First-principles data

## single Mo adatom on Cu(111) with Au in a quarter of its top layer
transition-state theory on RPBE with r²SCAN+rVV10's prefactor results
remark: not checked against measurements; the added element's arrangement is assumed; the prefactor is assumed, and may be tenfold off
site-exchange rate per path with a top-layer atom, 25 °C: 0.042 s⁻¹
site-exchange rate per path with a top-layer atom, 100 °C: 23 s⁻¹
site-exchange rate per path with a top-layer atom, 250 °C: 30000 s⁻¹
site-exchange rate per path with a top-layer atom, 400 °C: 1.6e+06 s⁻¹

## a single Pd adatom on Pt(110)
transition-state theory on RPBE with PBEsol's prefactor results
remark: the same calculation in r2SCAN+rVV10 missed its lab check on barriers; the prefactor is assumed, and may be tenfold off
site-exchange rate per path with a top-layer atom, 25 °C: 0.061 s⁻¹
site-exchange rate per path with a top-layer atom, 100 °C: 33 s⁻¹
site-exchange rate per path with a top-layer atom, 250 °C: 44000 s⁻¹
site-exchange rate per path with a top-layer atom, 400 °C: 2.3e+06 s⁻¹

## single W adatom on Mo(110) with In in a quarter of its top layer
transition-state theory on RPBE with r²SCAN+rVV10's prefactor results
remark: not checked against measurements; the added element's arrangement is assumed; the prefactor is assumed, and may be tenfold off
site-exchange rate per path with a top-layer atom, 25 °C: 7.8e-23 s⁻¹
site-exchange rate per path with a top-layer atom, 100 °C: 8.6e-16 s⁻¹
site-exchange rate per path with a top-layer atom, 250 °C: 9.2e-08 s⁻¹
site-exchange rate per path with a top-layer atom, 400 °C: 0.0026 s⁻¹

## one adsorbed Ir atom on an Ta(100) substrate
transition-state theory on RPBE with r²SCAN+rVV10's prefactor results
remark: the same calculation in r2SCAN+rVV10 missed its lab check on barriers; the prefactor is assumed, and may be tenfold off
site-exchange rate per path with a top-layer atom, 25 °C: 1.6e-22 s⁻¹
site-exchange rate per path with a top-layer atom, 100 °C: 1.2e-15 s⁻¹
site-exchange rate per path with a top-layer atom, 250 °C: 8.2e-08 s⁻¹
site-exchange rate per path with a top-layer atom, 400 °C: 0.0018 s⁻¹

## isolated Co adatom on one Cu layer pseudomorphic with Ru(0001)
transition-state theory on PBEsol with r²SCAN+rVV10's prefactor results
remark: not checked against measurements; the added element's arrangement is assumed; the prefactor is assumed, and may be tenfold off; only a scale, as the barrier is under 3 kT
site-exchange rate per path with a top-layer atom, 100 °C: 1.7e+11 s⁻¹
site-exchange rate per path with a top-layer atom, 250 °C: 3.7e+11 s⁻¹
site-exchange rate per path with a top-layer atom, 400 °C: 5.7e+11 s⁻¹

## single Mo adatom on Co(0001) with Ag in a quarter of its top layer
transition-state theory on r²SCAN+rVV10 with RPBE's prefactor results
remark: not checked against measurements; functionals disagree on its spin; the added element's arrangement is assumed; the prefactor is assumed, and may be tenfold off
site-exchange rate per path with a top-layer atom, 25 °C: 0.00080 s⁻¹
site-exchange rate per path with a top-layer atom, 100 °C: 1.3 s⁻¹
site-exchange rate per path with a top-layer atom, 250 °C: 5600 s⁻¹
site-exchange rate per path with a top-layer atom, 400 °C: 590000 s⁻¹

## single Cu adatom on W(110) with Pd in a quarter of its top layer
transition-state theory on RPBE with r²SCAN+rVV10's prefactor results
remark: not checked against measurements; the added element's arrangement is assumed; the prefactor is assumed, and may be tenfold off
site-exchange rate per path with a top-layer atom, 25 °C: 12000 s⁻¹
site-exchange rate per path with a top-layer atom, 100 °C: 540000 s⁻¹
site-exchange rate per path with a top-layer atom, 250 °C: 4e+07 s⁻¹
site-exchange rate per path with a top-layer atom, 400 °C: 4.4e+08 s⁻¹

## one adsorbed Mo atom on an Al(110) substrate
transition-state theory on PBEsol with r²SCAN+rVV10's prefactor results
remark: the same calculation in r2SCAN+rVV10 missed its lab check on barriers; the adatom is metastable, as it's lower once it enters or rearranges the surface; the prefactor is assumed, and may be tenfold off
site-exchange rate per path with a top-layer atom, 25 °C: 8.4e+10 s⁻¹
site-exchange rate per path with a top-layer atom, 100 °C: 1.9e+11 s⁻¹

## single Ru adatom on a coherently strained Cu bilayer on a substrate of Ir(111)
transition-state theory on RPBE with r²SCAN+rVV10's prefactor results
remark: not checked against measurements; the adatom is metastable, as it's lower once it enters or rearranges the surface; it's partly embedded in the top layer; the added element's arrangement is assumed; the prefactor is assumed, and may be tenfold off
site-exchange rate per path with a top-layer atom, 25 °C: 2.7e+08 s⁻¹
site-exchange rate per path with a top-layer atom, 100 °C: 1.9e+09 s⁻¹
site-exchange rate per path with a top-layer atom, 250 °C: 1.8e+10 s⁻¹
site-exchange rate per path with a top-layer atom, 400 °C: 6.3e+10 s⁻¹

## one adsorbed W atom on an Au(111) substrate
transition-state theory on PBEsol with r²SCAN+rVV10's prefactor results
remark: the same calculation in r2SCAN+rVV10 missed its lab check on barriers; the adatom is metastable, as it's lower once it enters or rearranges the surface; the prefactor is assumed, and may be tenfold off
site-exchange rate per path with a top-layer atom, 25 °C: 6.3e+07 s⁻¹
site-exchange rate per path with a top-layer atom, 100 °C: 5e+08 s⁻¹
site-exchange rate per path with a top-layer atom, 250 °C: 5.2e+09 s⁻¹
site-exchange rate per path with a top-layer atom, 400 °C: 1.9e+10 s⁻¹